N12 run on ZrNb3C3 in R3m finished: heat of formation = -0.60 eV per atom
HSE06 hybrid DFT run on BaP in P-6m2, hexagonal (remark: doubtful: it includes the strain energy of another functional's geometry) finished: heat of formation = -1.09 eV per atom